Simulation summary

Formula  Space group  Case  Theory  Remark  Result
bare Rh(111)  -  surface Rh atom (bonded to 9 Rh, and to Cl and Ta of the adsorbate; 0.2 Å above the adsorbate-free surface's top heavy atom; one of 2 alike) beside intact adsorbed TaCl5, coverage 1.01 per nm²  r2SCAN on r2SCAN+rVV10 geometries  -  net Bader charge of the rhodium atom in the ground state -0.03 e; Bader charge of Rh with the core hole (hole charge included) -0.13 e
Rh adatom on free-standing O-doped 1H-WS2 monolayer (one upper-face S replaced by O)  -  deposited from above, final relaxed position  r2SCAN+rVV10  -  Bader partial charge of rhodium 0.33 e; Hirshfeld spin population of Rh, N↑ − N↓ 0.90 μB; total magnetization 1 μB; nearest-neighbour Rh–S distance 2.25 Å; nearest-neighbour Rh–O distance 2.27 Å; nearest-neighbour Rh–W distance 2.68 Å
Pt  Fm-3m  Rh substituting for Pt at the unstable stacking fault for 1/6[11-2] slip on (111)  r2SCAN  -  net atomic charge of Rh from Bader analysis, site nearest the fault plane 0.28 e; nearest-neighbour distance of Rh at the site closest to the fault plane 2.768 Å; Bader charge on Rh in the bulk-like region far from the fault 0.28 e; shortest interatomic distance to Rh at a site far from the fault 2.767 Å; V_rel (far from the fault) -1.5 Å3
isolated Rh atom on free-standing monolayer h-BN with a 55-77 Stone-Wales defect  -  adatom site after deposition from below  r2SCAN+rVV10  the atom heals the defect  Bader partial charge of rhodium -0.42 e; Hirshfeld spin population of Rh, N↑ − N↓ 0.86 μB; total magnetization 1 μB; nearest-neighbour Rh–B distance 1.95 Å
Hf1 O4 Zr1  Pc  Rh at the Hf position, polar orthorhombic phase, Hf and Zr in alternate (001) planes, charge -3, atom: Rh with 4 O at 2.00 to 2.08 Å and 2 Zr at 2.74 to 2.85 Å, part of the defect  r2SCAN  -  net Bader charge on Rh in the ground state 0.62 e
an extra Rh atom in amorphous Si3N4  -  charge 0, mean over cells  r2SCAN  a learned potential made the glass  Bader charge on the rhodium (Rh) atom at the migration transition state -0.26 e; M_tot at the migration TS 1 μB; d_min(Rh–X), X = any atom, migration saddle point 2.06 Å; E_strain of the glass (transition state of migration) 2.38 eV
an extra Rh atom in amorphous Ru80P20  -  relaxed from the largest voids, mean over sites  r2SCAN  a learned potential made the glass  Bader charge of Rh at its equilibrium site -0.16 e; Bader volume of Rh at its equilibrium site 14.0 Å3; Rh magmom, relaxed site 0.0 μB; first-neighbour distance of the Rh atom at its local energy minimum 2.34 Å
Rh_Pd in a-Pd80Si20  -  averaged over sites  r2SCAN  a learned potential made the glass  Bader partial charge of rhodium -0.43 e; Rh Bader volume 16.2 Å3; Rh magnetic moment 0.0 μB; nearest-neighbor distance of Rh 2.32 Å
one Rh atom on a perfect, vacancy-free 1T-TiS2 ML sheet (freestanding)  -  relaxed adsorption geometry  r2SCAN+rVV10  -  Bader partial charge of rhodium 0.12 e; nearest-neighbour Rh–S distance 2.22 Å; nearest-neighbour Rh–Ti distance 2.76 Å
Rh on Ta's site in amorphous Ta40W35Si25  -  mean over sites  r2SCAN  a learned potential made the glass  Bader partial charge of rhodium -0.88 e; Rh Bader volume 17.1 Å3; Rh magnetic moment 0.0 μB; nearest-neighbor distance of Rh 2.42 Å
Rh adatom on free-standing 1L 1H-MoS2 with one V_Mo point defect  -  relaxed adsorption geometry  r2SCAN+rVV10  -  Bader partial charge of rhodium 0.43 e; Hirshfeld spin population of Rh, N↑ − N↓ 0.18 μB; total magnetization 3 μB; nearest-neighbour Rh–S distance 2.17 Å
interstitial Rh atom in amorphous hydrogenated silicon carbonitride, a-SiCN:H, containing 39 at.% H  -  total charge +1, sample mean over the set of cells  r2SCAN  the glass is a bond-switching model  Bader charge on the rhodium (Rh) atom at the migration transition state 0.04 e; M_tot at the migration TS 0 μB; d_min(Rh–X), X = any atom, migration saddle point 1.62 Å; E_strain of the glass (transition state of migration) 4.29 eV